Computed values

r²SCAN predicts that the Ca-Zn-Sn compound CaZn₂Sn₂ (P2₁/m) has a λ at the reflectance dip of 620 nm and a reflectance at the dip minimum of 53 %.

r²SCAN gives calcium hafnium nitride (CaHf₂N₃) (P6₃/mmc) a λ at the reflectance dip of 510 nm and a reflectance at the dip minimum of 6 %.

r²SCAN gives the Mg-Pd-Ga compound Mg₂PdGa₂ (C2/m) a λ at the reflectance dip of 470 nm and a reflectance at the dip minimum of 57 %.

r²SCAN gives the Ca-Cu-Al compound Ca₂CuAl (Amm2) a λ at the reflectance dip of 580 nm and a reflectance at the dip minimum of 58 %.

r²SCAN predicts that the Mg-Rh-Sn compound Mg₃Rh₃Sn (R-3m) has a λ at the reflectance dip of 740 nm and a reflectance at the dip minimum of 56 %.

r2SCAN+rVV10 predicts that B1 NdTe has a λ at the reflectance dip of 490 nm and a reflectance at the dip minimum of 10 %.

r²SCAN gives indium tantalum sulfide (InTaS₂) (P-6m2) a λ at the reflectance dip of 490 nm and a reflectance at the dip minimum of 30 %.

r²SCAN predicts that N₂SiSr₂ (Cmce) has a λ at the reflectance dip of 710 nm and a reflectance at the dip minimum of 16 %.

r2SCAN+rVV10 gives calcium tin phosphide (CaSnP) (P4/nmm) a λ at the reflectance dip of 690 nm and a reflectance at the dip minimum of 29 %.

r²SCAN predicts that the Sc-Mg-Pt compound Sc₄MgPt₅ (P4/mmm) has a λ at the reflectance dip of 400 nm and a reflectance at the dip minimum of 20 %.

r²SCAN predicts that the La-Rh-Ag-Sn compound La₂Rh₃AgSn₄ (P-4m2) has a λ at the reflectance dip of 400 nm and a reflectance at the dip minimum of 34 %.

r²SCAN predicts that ordered Zr₀.₅Ti₀.₅Ir (Cmcm) has a λ at the reflectance dip of 450 nm and a reflectance at the dip minimum of 51 %.

r²SCAN gives FLa₆N₅ (C2/m) a λ at the reflectance dip of 700 nm and a reflectance at the dip minimum of 3 %.

r²SCAN predicts that strontium palladium gallium arsenide (Sr₂Pd₄GaAs₃) (P-4m2) has a λ at the reflectance dip of 410 nm and a reflectance at the dip minimum of 23 %.

r²SCAN predicts that SrRhZn3 (P4/nmm) has a λ at the reflectance dip of 400 nm and a reflectance at the dip minimum of 39 %.

r²SCAN gives Sc6Sb2Te3Se (C2/m) a λ at the reflectance dip of 580 nm and a reflectance at the dip minimum of 31 %.

r²SCAN gives LaMgAu2Al2 (P-3m1) a λ at the reflectance dip of 610 nm and a reflectance at the dip minimum of 46 %.

r²SCAN gives scandium gallium germanide (Sc₂GaGe₂) (P4/mbm) a λ at the reflectance dip of 500 nm and a reflectance at the dip minimum of 53 %.

r²SCAN predicts that TiRh2Pd (P4/mmm) has a λ at the reflectance dip of 430 nm and a reflectance at the dip minimum of 67 %.

r²SCAN gives the Sr-Ag-In compound Sr₃Ag₃In₈ (Immm) a λ at the reflectance dip of 680 nm and a reflectance at the dip minimum of 61 %.

r²SCAN predicts that the Hf-Pt-Zn-In compound HfPt₄Zn₂In (P4/mmm) has a λ at the reflectance dip of 630 nm and a reflectance at the dip minimum of 48 %.

r²SCAN gives the Mg-Pd-Al compound MgPdAl (Pnma) a λ at the reflectance dip of 420 nm and a reflectance at the dip minimum of 43 %.

r²SCAN predicts that the Mg-Nb-Pd compound MgNb₂Pd₉ (P4/mmm) has a λ at the reflectance dip of 460 nm and a reflectance at the dip minimum of 59 %.

r²SCAN predicts that barium nickel copper arsenide (Ba₂NiCuAs₂) (P-6m2) has a λ at the reflectance dip of 420 nm and a reflectance at the dip minimum of 25 %.